| Formula | Symmetry | Case | Method | Remark | Result |
|---|---|---|---|---|---|
| wurtzite GaN | P63mc | Co on Ga's site, charge +1, spin 5/2, about C3v symmetry, nucleus: Co with 4 N at 1.90 to 1.91 Å, part of the defect and with the most spin | PBEsol on HSE06 geometries | not checked against measurements | quadrupolar coupling constant CQ of ⁵⁹Co 3.98 MHz |
| Y at the Σ11 (332) symmetric tilt grain boundary about [1-10] in bcc Mo | - | one impurity atom per 0.93 nm² | PBEsol | the same calculation in r2SCAN missed its lab check | solute binding energy at the most stable site relative to a substitutional site in bulk Mo, negative if bound -1.40 eV |
| clean AlN (10-10) | - | reaction C3H8(g) → CH(CH3)2* + H* (dissociative adsorption; CH(CH3)2 goes to the Al atom and H to the N atom) at two bonded surface atoms (bare Al and bare N), A = 1.23 nm² per surface cell | transition-state theory on HSE06-D3(BJ)//r²SCAN+rVV10 | r2SCAN+rVV10 missed its lab check on barriers | log10 r (r in s⁻¹ per free site), from the gas phase at 1 Torr and 1100 °C 1.5; log10 r (r in s⁻¹ per free site), from the gas phase at 1 Torr and 1350 °C 1.7; log10 r (r in s⁻¹ per free site), from the gas phase at 1 Torr and 1600 °C 1.8; log10 of the rate coefficient in s⁻¹ for crossing the barrier out of the adsorbed state at 1100 °C 9.9; log10 of the rate coefficient in s⁻¹ for crossing the barrier out of the adsorbed state at 1350 °C 10.4; log10 of the rate coefficient in s⁻¹ for crossing the barrier out of the adsorbed state at 1600 °C 10.7 |
| isolated W adatom on 2 ML of pseudomorphic Pd on Ru(0001) | - | - | transition-state theory on PBEsol | not checked against measurements; the added element's arrangement is assumed; the prefactor is assumed, and may be tenfold off; only a scale, as the barrier is under 3 kT | adatom hop rate per path along the easy diffusion direction at 250 °C 1.2e+12 s⁻¹; adatom hop rate per path along the easy diffusion direction at 400 °C 2.5e+12 s⁻¹ |
| short-circuited TiN(111)/Pca2_1-HfO2(001)/TiN(111) heterostructure with each electrode terminated by its Ti plane | - | 8 cation planes thick, rock-salt TiN strained to fit the film, abrupt single-domain model, polarization counted from cubic fluorite, with 1 O removed for each outermost cation at its top interface, polarized away from the top interface, planes counted from the interface that the polarization points away from | r²SCAN+rVV10 | not checked against measurements | g(EF) for cation layer 7 0.018 per eV per cation; g(EF) for cation layer 8 0.31 per eV per cation |
| Si2Cl6 adsorbed on Co/Si-terminated CoSi(100) precovered with 2.6 CH2CHCH2 per nm² | - | 1.17 nm² cell | optB88-vdW//rev-vdW-DF2 | the same calculation in rev-vdW-DF2 missed its lab check on clean surfaces; it may split as it lands; an adsorbed state may be short-lived | adsorption energy penalty vs. the clean surface (positive = weaker binding) 0.15 eV |
| Zr at the Al Σ3 (111)[1-10] symmetric tilt GB (fcc) | - | one impurity atom per 0.83 nm² | r2SCAN | not checked against measurements; may depend on the cell's size | surface segregation energy from a substitutional site in bulk Al, solute at its most stable site on either fracture surface (negative if bound) 0.00 eV |
| aqueous equilibrium [Cu(C6H5N3)(H2O)2]⁺ + C6H5N3 ⇌ [Cu(C6H5N3)2(H2O)2]⁺ | - | ligand, in any protonation state: benzotriazole | ωB97M-V/SMD//B3LYP-D4 with 12 explicit outer waters | this method missed its lab check; the method's mean absolute error on like measurements is 2.5 log units | log10 of the association constant at 25 °C 3.1; standard Gibbs free energy of reaction at 25 °C -17.5 kJ/mol |
| hexagonal La2O3 | P-3m1 | Hf on La's site next to a vacancy of O, charge 0, spin 1/2, on the O site with 4 La at a mean 2.39 Å, about Cs symmetry | DD-PBE0 on HSE06 geometries | this charge is never the stable one | combined contribution of all hafnium atoms to the net spin magnetisation 0.08 electrons; combined contribution of all lanthanum atoms to the net spin magnetisation 0.55 electrons; combined contribution of all oxygen atoms to the net spin magnetisation 0.38 electrons |
| amorphous-phase GeSe2 | - | one He atom, at the bottleneck of one simulation cell, centered 2.21 Å from the nearest atom of the unperturbed glass, shortest guest–host contact He···Se 2.81 Å | r²SCAN+rVV10 | not checked against measurements; a learned potential made the glass | ETS − E_gas for permeation (TS: highest point of the easiest path through the glass, gas: free-gas reference state) 0.32 eV; migration barrier from the lowest-energy site to the highest saddle point on the most favorable path through the glass 0.35 eV; zero-point energy (ZPE) correction to the energy barrier for permeation 0.04 eV |
| Ir(Me-amd)(CO)2 adsorbed on Ir(111) precovered with 23.6 B per nm² | - | 1.61 nm² cell, Me-amd: N,N'-dimethylacetamidinate | optB88-vdW//rev-vdW-DF2 | the same calculation in rev-vdW-DF2 missed its lab check on clean surfaces; the surface itself rearranges; the layer rearranges into a higher form than its reference, and a lower one may exist; the search may have missed a lower arrangement of the layer | adsorption energy E_ads (negative = bound) -3.14 eV; adsorption energy penalty vs. the clean surface (positive = weaker binding) 0.21 eV |
| reaction Al(N(CH3)2)(hfac)* → Al(hfac)* + N(CH3)2* on Al/Cu-terminated θ-CuAl2(101) | - | hfac: hexafluoroacetylacetonate | harmonic transition-state theory on optB88-vdW//rev-vdW-DF2 | the same calculation in rev-vdW-DF2 missed its lab check on barriers | lg(k_fwd/s⁻¹) at 200 °C 2.6; lg(k_fwd/s⁻¹) at 300 °C 4.6; lg(k_fwd/s⁻¹) at 400 °C 5.9; log10 kb (s⁻¹ per site, unit coverages) at 300 °C 10.2 |